Computed values

Compound & Symmetry & Theory & Remark & Lowest optical phonon at the zone centre (negative if imaginary) [cm⁻¹] \\
\hline
iron aluminum germanide (FeAlGe) & P4/nmm & PET-OMat-S (machine-learned potential) & - & 149.9 \\
Mg2La3Au3Sn & Amm2 & MACE-MPA-0 (machine-learned potential) & - & 50.59 \\
Ti-Au-Al compound Ti$_{3}$Au$_{4}$Al & I4/mmm & PET-OMat-S (machine-learned potential) & - & 52.45 \\
ZrSnS4 & P21 & PET-OMAD-S (machine-learned potential) & - & 69.72 \\
Pt3Ni7 & Pmm2 & EAM (force field) & - & 41.92 \\
Fe2PtPd & P4/mmm & PET-OMat-S (machine-learned potential) & - & 71.84 \\
rubidium potassium cadmium phosphide (Rb$_{2}$K$_{2}$CdP$_{2}$) & R$\bar{3}$m & MACE-MPA-0 (machine-learned potential) & - & 37.10 \\
barium rhenium fluoride (BaReF$_{6}$) & R$\bar{3}$m & SevenNet-0 (machine-learned potential) & - & -47.92 \\
Pt3Al2 & P63/mmc & PBEsol & - & -37.40 \\
Mg-Pd-Sn compound Mg$_{6}$Pd$_{5}$Sn & Immm & PET-OMAD-S (machine-learned potential) & doubtful: it relaxed to a cell whose proportions differ from the given one's by over 8% & 70.93 \\
ordered Mg$_{0.25}$Cd$_{0.75}$S$_{0.5}$Te$_{0.5}$ & Cm & PBEsol & - & 30.43 \\
CdZn4Se2Te3 & R3m & Stillinger-Weber (force field) & - & 33.09 \\
Hf-Co-Pd compound Hf$_{5}$Co$_{4}$Pd & P4/mmm & PBEsol & - & 35.93 \\
ordered Ta$_{0.25}$Nb$_{0.75}$As$_{0.5}$P$_{0.5}$ & Cm & PBEsol & - & 130.0 \\
barium lead fluoride (BaPbF$_{6}$) & R$\bar{3}$ & PET-MAD-S 1.6 (machine-learned potential) & - & 92.36 \\
Zr$_{8}$N$_{2}$O$_{3}$ & C2/m & PBEsol & - & 128.6 \\